Crystal & Symmetry & System & Theory & Heat of formation [eV per atom] \\
\hline
SrRuZn$_2$ & #166 & spin-restricted & DFT-r2SCAN & -0.10 \\
K2NaP & P63/mmc & - & r2SCAN+rVV10 & -0.42 \\
VO(AsO$_4$) & #1 & - & DFT-r2SCAN & -1.86 \\
Pb$_7$Th$_3$Si$_6$O$_{25}$ & #143 & - & DFT-r2SCAN & -2.67 \\
BaAl$_2$Te$_4$ & #97 & - & DFT-r2SCAN & -1.07 \\
KCoO$_2$ & #129 & - & DFT-HSE06 & -1.45 \\
W$_4$Al & #87 & spin-restricted & DFT-PBE & 0.00 \\
CeFeGe$_3$ & #107 & - & DFT-r2SCAN & -0.42 \\